diffusion of the interstitial O along the (211) twin boundary in C11b MoSi2 was studied in PBEsol (remark: not checked against measurements), where its segregation energy from the same defect in bulk MoSi2 (negative if bound) equals -1.87 eV.